DFT results

Calculations on an aluminum atom occupying a silicon lattice site paired with a boron atom occupying a silicon lattice site (Al_Si–B_Si) in low quartz (SiO₂) (lowest-energy configuration for each charge state) with DD-r2SCAN (remark: the supercell may bias an open shell's anisotropy; not checked against measurements) yield a lowest of the three principal elastic dipole components, charge -1, Fermi level pinned to the VBM (positive = lattice dilation) of -3.9 eV, a middle eigenvalue of the elastic dipole tensor, charge state -1, EF at the valence band maximum (positive for lattice expansion) of -1.0 eV and a largest principal value of the elastic dipole tensor in charge state -1 with the Fermi level at the VBM (positive for lattice expansion) of 3.8 eV. Calculations on an O3≡Ge• dangling bond near the GeO₂/Ge(110) interface (2.0 Å into the amorphous GeO2 from interface 2, total charge 0, reaction: Ge• + H2 → Ge-H + H) with r2SCAN+rVV10 (remark: one path at one site in one model; an end point may not be fully relaxed; not checked against measurements) yield an Ea,fwd of 1.21 eV. Calculations on diffusion of the pair of substitutional Mg and a vacancy on Ni sites in bulk CsCl-type NiAl with r2SCAN meta-GGA (remark: not checked against measurements) yield a migration energy (Em) of 2.84 eV. Calculations on a substitutional platinum atom paired with a substitutional antimony atom (Pt_Si–Sb_Si) in Si-I (q = -1) with r2SCAN meta-GGA (remark: such values missed their lab check; the ground state's spin is unsure; one k-point can split like atoms by about 0.3 eV; the frozen core may make Si's shifts 10 to 20% too large) yield an initial-state chemical shift of the silicon 2p binding energy, referenced to the perfect lattice, for the atom with the higher value of 2 distinct kinds lying 4.0 Å from the centre of the defect of -0.17 eV, an initial-state Si 2p core-level binding-energy shift relative to the perfect crystal, averaged over 2 atoms 4.1 Å from the defect center of -0.41 eV, an initial-state ΔEB(Si 2p), defective minus perfect crystal, for a single atom 4.9 Å from the defect centre (lower signed value of 2 site types there) of -0.56 eV and a Si 2p BE(defective) − BE(pristine), initial state only, 2-atom mean for the higher-valued of 2 kinds of site at 4.9 Å from the defect centre of -0.46 eV. Calculations on an O atom (neighbours Ga at 1.80 Å (which has 4 O), Zn at 1.88 Å (4 O), Zn at 2.03 Å (4 O)) in gallium zinc oxide (amorphous, 1 Ga per 1 Zn) (defect-free, melt-quenched sample 2, broadened by 1 eV, energy scale aligned to the experimental peak of ZnO) with r2SCAN with a full core hole (remark: such values missed their lab check; a learned potential made the glass) yield a rising-edge energy at 0.25 Mb in the O K-edge absorption spectrum of 532.09 eV, an E_centroid (O K-edge XAS, 528–548 eV) of 538.64 eV, an O K-edge XAS peak position (1st of 3 peaks) of 533.7 eV, a position of the 2nd of 3 oxygen K-edge absorption peaks of 537.2 eV and an O K-edge XANES peak position (peak 3 of 3) of 544.8 eV. With harmonic transition-state theory on rev-vdW-DF2, we obtain for the reaction Ni(CH2CHCH2)(Cp)* → Ni(Cp)* + CH2CHCH2* on Ni/Si-terminated NiSi(111) precovered with 7.8 Ni per nm² (A = 1.16 nm²) (remark: this method missed its lab check on clean surfaces' barriers; the barrier may be far too high, as the top wasn't joined to the reactant; a lower path, on which other bonds change too, may exist; no saddle, as the path falls straight to the products; may be too fast, as any rise to the separated fragments isn't counted) a log10 of the probability of reaction per surface impingement from the gas at 300 °C of 0.0. With HSE06-D3(BJ), we obtain for the band of the symmetric N-H stretch of weakly hydrogen-bonded NH2 bonded to Si (one mode per cell) at the reacting site after the step N-H* + RuCp2 → N-Ru(C5H5)* + CpH on β-Si3N4(0001) with 6.0 NH2 and 6.0 NH per nm² (1.5 nm² cell) (remark: such values missed their lab check in r2SCAN+rVV10; the product may have lower forms) a wave number (harmonic) of 3527 cm-1. With RPBE//r2SCAN+rVV10, we obtain for the reaction H2(g) + CH3* → H* + CH4(g) (exchange with a surface group; the molecule's H atom bonds to the surface group's C atom, and the rest of the molecule stays on the surface) at a surface Ga atom at the trench's edge on otherwise bare β2(2×4)-reconstructed GaAs(001) surface (H* on an As next to the site, 2.55 nm² cell) (remark: not checked against measurements) an Ea from the adsorbed state of 1.60 eV, a transition-state energy relative to the separated reactants of 1.67 eV, a backward barrier from the adsorbed products of 1.53 eV and an overall energy barrier including desorption (largest rise from any state to a later one) of 1.67 eV. With HSE06 (relaxed in HSE06), we obtain for H_i in a-In-Sn-Zn-O (In:Sn:Zn = 3:1:2) (mean across sites) (remark: a learned potential made the glass; probably too shallow; leaves out levels buried in the valence band, so may be too shallow) an occupied Kohn–Sham level of H with respect to the conduction-band bottom at charge -1 of -1.75 eV. Calculations on an O atom (bonded to 1 In and 3 Zn; 3.25 Å from the defect) at an O vacancy holding one H (charge +1; as H on metal; the missing O was bonded to 4 Zn; nearest metals Zn at 1.9 Å, Zn at 2.0 Å, Zn at 2.0 Å, Zn at 3.0 Å and Zn at 3.5 Å) in amorphous In-Zn oxide (In:Zn = 1:3) with r2SCAN meta-GGA (remark: not checked against measurements; a learned potential made the glass; without the cell's charged background, about 0.2 eV higher per unit of positive charge; with the core hole its sign may differ) yield an initial-state O 1s core-level shift (CLS) from the mean O binding energy in the defect-free film of 0.01 eV and an initial-state contribution to the O 1s binding energy shift, referenced to the same atom with no defect present of 0.07 eV. With HSE06 on r2SCAN geometries, we obtain for a Ga atom (bonded to 4 O; 3.36 Å from the defect) at interstitial H (charge -1; as a hydroxyl; nearest metals Ga at 2.4 Å, Ga at 2.6 Å, Ga at 3.0 Å, Ga at 3.4 Å and Ga at 3.4 Å) in Ga₂O₃ with an amorphous structure (remark: such values missed their lab check; a learned potential made the glass; metals trap two of the electrons; includes a lasting rearrangement of the glass) a C_Q (e²qQ/h) of ⁷¹Ga of -11.0 MHz. Calculations on Hf₀.₅Zr₀.₅O₂ in the tetragonal P42/nmc phase with 12.5% scandium and 6.25% molybdenum substitution on the cation sublattice (zero external stress, random alloy modelled by one Hf₁₃Zr₁₃Sc₄Mo₂O₆₄ SQS) with r2SCAN+rVV10 yield a mean atomic charge of Sc from Bader analysis of 2.14 e, a mean atomic charge of Hf from Bader analysis of 2.74 e, a mean atomic charge of Zr from Bader analysis of 2.70 e, a mean atomic charge of Mo from Bader analysis of 2.84 e and a mean atomic charge of O from Bader analysis of -1.33 e. Calculations on CCC(ads) on RuAl(110) with Al/Ru termination with rev-vdW-DF2 (remark: this method missed its lab check) yield an E_f (vs. CH₄(g), H₂(g)) of 4.77 eV. With r2SCAN on HSE06 geometries, we obtain for a nitrogen atom occupying an oxygen lattice site paired with a zirconium atom occupying a lanthanum lattice site (N_O–Zr_La) in hexagonal La₂O₃ (charge +3, spin 1/2, on the O site with 4 La at a mean 2.39 Å, about C1 symmetry, nucleus: La with 6 O at 2.33 to 2.74 Å and 1 N at 2.57 Å, 2.57 Å from the atom with the most spin) a net spin within the atom's Voronoi cell of -0.004 electrons. With r2SCAN+rVV10, we obtain for Hf(NMe2)4 on bare ZrN(100) (coverage 0.73 × 10¹⁴ cm⁻², molecular state) (remark: this method missed its lab check) an adsorption energy, negative when adsorption is favourable of -3.47 eV. Calculations on a 2-atom Rh cluster on bare monoclinic ZrO2(-111) (lowest form found, unreacted with the surface) with DFT (PBEsol) (remark: the same calculation in r2SCAN+rVV10 missed its lab check; rests on an intact structure that is metastable against reacting with the surface) yield an average adatom–adatom binding energy per atom of the cluster, isolated-adatom reference (positive = attractive) of 0.83 eV and an E_detach (one atom to an isolated adatom) of 1.66 eV.